one-shot HSE06 on r2SCAN+rVV10 orbitals and geometries gives a free-standing (101) film of 12 cation layers cut from polar orthorhombic (Pca21) Hf0.5Zr0.5O2 (polar axis c, Hf and Zr in alternate planes, with 3 H2O taken up on each face and 1 × (H⁺ taken off on the positive face and H⁺ added on the negative face) per 37 Å² cell) (remark: not checked against measurements; some molecules are loosely bound and turn easily; sensitive to the arrangement of H; the k-mesh can miss a band edge) an ionization potential E$_{vac}$ − E$_{VBM}$ at the positively polarized surface of 6.29 eV, an ionization potential (IP) of the negative polar face of 6.46 eV, an electron affinity (positive polarization face) of 0.88 eV, an electron affinity (negative polarization face) of 1.04 eV and a computed bandgap energy (counting any surface states) of 5.4 eV.
r2SCAN on r2SCAN+rVV10 geometries gives yttrium replacing hafnium paired with a vacancy of oxygen at the 180-degree domain wall on (100) in polar orthorhombic (Pca21) Hf$_{0.5}$Zr$_{0.5}$O$_{2}$ (with the tetragonal pattern reversed and the polar layers in register, cations ordered in planes that alternate along c, charge +1, defect at (0, 0, 0) and (0.25, -0.25, -0.25) of the non-polar parent's cell, 3-fold O site, one defect per 51 Å² of wall, wall moving with oxygen crossing the cation plane) (remark: not checked against measurements) an energy barrier for moving the defect-free domain wall over the same wall area of 0.105 eV.
B3LYP-D4/C-PCM predicts that the aqueous oxidation of the Si-Ge bond of Si(GeH3)(OH)2-GeH3 (a cluster model of SiGe) by HOCl (3 further explicit waters, etchant at 1 mol/L, multistep oxidation) (remark: this method missed its lab check; ωB97M-V's barriers for Ge and SiGe are far above those from measured etch rates) has an increase in Gibbs energy at 25 °C across the pair of points setting the barrier in ωB97M-V of 68.5 kJ mol⁻¹.
r2SCAN gives an O atom (bonded to 2 Ga and 1 Zn; 3.88 Å from the defect) at interstitial H (charge +1; as a hydroxyl; nearest metals Zn at 2.6 Å, In at 2.6 Å, In at 2.7 Å, Zn at 2.9 Å and Zn at 3.1 Å) in low-density amorphous InGaZnO$_{4}$ (5.24 g/cm³) (remark: not checked against measurements; a learned potential made the glass; without the cell's charged background, about 0.2 eV higher per unit of positive charge; with the core hole its sign may differ) a ΔE$_{B}$(O 1s, initial state) with respect to the pristine-film O average of 0.07 eV and an initial-state O 1s core-level binding energy shift relative to the same atom in the defect-free structure of 0.01 eV.